{"formula": "CF3CH2 + O⁺ + 2e⁻ channel in the electron ionization of gas-phase OCH2CF3", "case": "parent molecule: 2,2,2-trifluoroethoxyl radical", "xc": "CCSD(T)//ωB97X-D3(BJ)", "remark": "not checked against measurements", "thermochemical threshold energy at 0 K [eV]": 17.31}
{"formula": "electron-induced dipolar dissociation of gaseous NiI(NH2) into I⁻ and Ni(NH2)⁺", "xc": "PBE0-D3(BJ)//ωB97X-D3(BJ)", "remark": "not checked against measurements", "thermochemical threshold energy at 0 K [eV]": 7.64}
{"formula": "O-loss channel forming WCl4(OH2)⁻ in DEA to gaseous WOCl4(OH2)", "xc": "ωB97M-V//ωB97X-D3(BJ)", "remark": "not checked against measurements", "thermochemical threshold energy at 0 K [eV]": 3.43}
{"formula": "electron-induced dipolar dissociation of gaseous GeF3Br into F⁻ and GeF2Br⁺", "xc": "CCSD(T)//ωB97X-D3(BJ)", "remark": "not checked against measurements", "thermochemical threshold energy at 0 K [eV]": 11.08}
{"formula": "the gas-phase dissociative ionization e⁻ + HfBr(NMe2)3 → HfBr(NMe2)2⁺ + NMe2 + 2 e⁻", "xc": "ωB97M-V//ωB97X-D3(BJ)", "remark": "not checked against measurements", "thermochemical threshold energy at 0 K [eV]": 10.21}
{"formula": "gas-phase dissociative electron attachment e⁻ + Zn(allyl)Cl → ZnCl⁻ + allyl", "xc": "B2GP-PLYP-D3(BJ)//ωB97X-D3(BJ)", "remark": "not checked against measurements", "thermochemical threshold energy at 0 K [eV]": 0.38}
{"formula": "the gas-phase dissociative electron attachment e⁻ + Si(SiH3)2 → Si(SiH3) + SiH3⁻", "xc": "r²SCAN-D4//ωB97X-D3(BJ)", "remark": "not checked against measurements", "thermochemical threshold energy at 0 K [eV]": 1.27}
{"formula": "the gas-phase dissociative electron attachment e⁻ + SnCl3(NMe2) → SnCl3 + NMe2⁻", "xc": "PBE0-D3(BJ)//ωB97X-D3(BJ)", "remark": "not checked against measurements", "thermochemical threshold energy at 0 K [eV]": 1.93}